Computed values

Task: estimate the r2SCAN result for Ca4 Cd1 O5 (space group I4/m, #87).
Answer: shortest Ca–O distance 2.37 Å and shortest Cd–O distance 2.39 Å